DFT results

We ran SevenNet-0 (machine-learned potential) on Zr₄HfC₂N₃ (space group I4/mmm) and found that its min. optical phonon freq. at Γ (imag. as negative) is 79.76 cm⁻¹.
We ran DFT-PBE on B2 AlNi (space group Pm-3m) (+4.5% biaxial strain in the (111) plane) and found that its min. optical phonon freq. at Γ (imag. as negative) is 219.6 cm⁻¹.
We ran PET-OMAD-S (machine-learned potential) on Sc₃Ga₂N₅ (space group I4/mmm) (on the lattice of Sc3In2N5) and found that its min. optical phonon freq. at Γ (imag. as negative) is -118.9 cm⁻¹.
We ran PET-OMAD-S (machine-learned potential) on W₃VGeSi₇ (space group I4mm) and found that its min. optical phonon freq. at Γ (imag. as negative) is 138.5 cm⁻¹.
When TiGeO₄ (space group Cmmm) (+2% biaxial strain in the (100) plane) is calculated with DFT-PBE (remark: doubtful), the min. optical phonon freq. at Γ (imag. as negative) is 53.99 cm⁻¹ and the average ε∞ is 6.234.
When YSc2InN4 (space group I4/mmm) (+2.25% uniaxial strain along [100], other dimensions held) is calculated with DFT-PBEsol, the min. optical phonon freq. at Γ (imag. as negative) is 32.08 cm⁻¹.
When Pb3S2Se (space group P-3m1) is calculated with DFT-PBEsol, the min. optical phonon freq. at Γ (imag. as negative) is 45.62 cm⁻¹.
We ran DFT-PBEsol on AgCrSeTe (space group R3m) and found that its min. optical phonon freq. at Γ (imag. as negative) is 48.46 cm⁻¹.
We ran PET-MAD-S 1.6 (machine-learned potential) on AlB₄As₅ (space group R3m) and found that its min. optical phonon freq. at Γ (imag. as negative) is 71.67 cm⁻¹.
We ran EAM (force field) on PtAgNiAl (space group Pmmm) (remark: doubtful: it relaxed to a cell whose proportions differ from the given one's by over 8%) and found that its min. optical phonon freq. at Γ (imag. as negative) is 106.5 cm⁻¹.
When Al2PSb (space group R3m) is calculated with DFT (LDA), the min. optical phonon freq. at Γ (imag. as negative) is 70.69 cm⁻¹.
We ran PET-OMat-S (machine-learned potential) on Si₂GeSn (space group P-4m2) (-1.2% biaxial strain in the (001) plane) and found that its min. optical phonon freq. at Γ (imag. as negative) is 77.00 cm⁻¹.
When Gd₂CoGa₄Al₄ (space group P4/mmm) is calculated with MACE-MPA-0 (machine-learned potential), the min. optical phonon freq. at Γ (imag. as negative) is 68.21 cm⁻¹.
When NiMo₂ (space group Fm-3m) is calculated with PET-OMat-S (machine-learned potential), the min. optical phonon freq. at Γ (imag. as negative) is 161.9 cm⁻¹.
When Ge₃Si₇ (space group Cm) is calculated with SevenNet-l3i5 (machine-learned potential), the min. optical phonon freq. at Γ (imag. as negative) is 83.66 cm⁻¹.
We ran PET-OMat-S (machine-learned potential) on Fe₂CoPd₅ (space group P4/mmm) and found that its min. optical phonon freq. at Γ (imag. as negative) is 72.73 cm⁻¹.
We ran Tersoff (force field) on GaAs (-1% uniaxial strain along [001]) and found that its min. optical phonon freq. at Γ (imag. as negative) is 349.5 cm⁻¹.
We ran DFT-PBEsol on Ga₂PN (space group P-4m2) (at 4 GPa) and found that its min. optical phonon freq. at Γ (imag. as negative) is 126.2 cm⁻¹.
When CuAl₅ (space group P-3m1) (-4.5% uniaxial strain along [0001]) is calculated with MACE-MPA-0 (machine-learned potential), the min. optical phonon freq. at Γ (imag. as negative) is 19.38 cm⁻¹.
When HfZrN2 (space group P-6m2) (-3.6% biaxial strain in the (0001) plane) is calculated with PET-MAD-S 1.6 (machine-learned potential), the min. optical phonon freq. at Γ (imag. as negative) is 174.7 cm⁻¹.
We ran SevenNet-l3i5+D3(BJ) (machine-learned potential) on TiO₂-II (space group Pbcn) and found that its min. optical phonon freq. at Γ (imag. as negative) is 129.3 cm⁻¹.
When GeSi₃ (space group Pmc2₁) (+6.75% shear strain between [001] and [100]) is calculated with DFT-PBEsol, the min. optical phonon freq. at Γ (imag. as negative) is 68.69 cm⁻¹.
We ran DFT (LDA) on AlBNP (space group P3m1) (+1% biaxial strain in the (0001) plane) and found that its min. optical phonon freq. at Γ (imag. as negative) is 183.3 cm⁻¹.
When Cd₅Se₄Te (space group I-4m2) is calculated with DFT (LDA), the min. optical phonon freq. at Γ (imag. as negative) is 23.31 cm⁻¹.